According to LAK on r²SCAN geometries, an In atom (bonded to 5 O; 3.45 Å from the defect) at an O vacancy (charge +2; the missing O was bonded to 1 In and 3 Zn; nearest metals Zn at 1.8 Å, Zn at 2.0 Å, In at 2.7 Å, Zn at 2.7 Å and In at 3.3 Å) in amorphous In-Zn oxide (In:Zn = 2:1) (remark: such values missed their lab check, which had only other elements; a learned potential made the glass) has a quadrupole coupling C_Q of ¹¹⁵In of -181 MHz.